| Compound | Symmetry | Case | Theory | Remark | Surface formation energy [J/m2] |
|---|---|---|---|---|---|
| (10-10)-oriented NbSn surface | P6_3/mmc | - | r2SCAN | - | 1.27 |
| (111)-oriented ZrGa3 surface | Pm-3m | - | r2SCAN+rVV10 | - | 0.86 |
| (100)-oriented TlAc4Te3 surface | I4/mmm | - | r2SCAN+rVV10 | - | 0.62 |
| Pb7ZrSn8Te16 | C2/m | (10-1) surface | r2SCAN+rVV10 | - | 0.39 |
| (110)-oriented Zr2CN surface | P4/mmm | - | r2SCAN | - | 1.56 |
| (021)-oriented InB3O6 surface | C2 | - | r2SCAN | - | 0.92 |
| (311)-oriented Er3Pd8Sb4 surface | Fm-3m | - | r2SCAN | - | 1.19 |
| (110)-oriented spinel CuInSnS4 surface | Imma | - | r2SCAN | - | 0.47 |
| (112)-oriented Ca2AgAu2 surface | Immm | - | r2SCAN | - | 0.73 |
| alpha-GeTe | R3m | (01-12) surface | r2SCAN | - | 0.22 |
| (10-14)-oriented CaHfAs2 surface | R-3m | - | r2SCAN | - | 0.65 |
| (001)-oriented Ba3Al2P4 surface | Pnma | - | r2SCAN | - | 0.69 |
| La2AuSi3 | Fmmm | (111) surface | r2SCAN | - | 1.01 |
| (100)-oriented La4Ge2Bi surface | I-42d | - | r2SCAN+rVV10 | perhaps lowered by a distortion | 1.02 |
| (100)-oriented MgAl2GeN4 surface | Pmn2_1 | - | r2SCAN+rVV10 | - | 2.39 |
| (10-1)-oriented Sr3MgAu3 surface | C2/m | - | r2SCAN | - | 0.60 |